Simulation summary

| crystal | space group | functional | remark | formation energy [eV/atom] |
|---|---|---|---|---|
| Cd4SSeTe2 | P3m1 | rSCAN | doubtful: it includes the strain energy of another functional's geometry | -0.63 |
| trigonal SnSb4Se7 | P-3m1 | LDA | doubtful: it includes the strain energy of another functional's geometry | -0.27 |
| tetragonal BaSrBiF | P4/nmm | r2SCAN+D4 | - | -2.15 |
| SrCo2As2 | I4/mmm | PET-OMat-S (machine-learned potential) | - | -0.61 |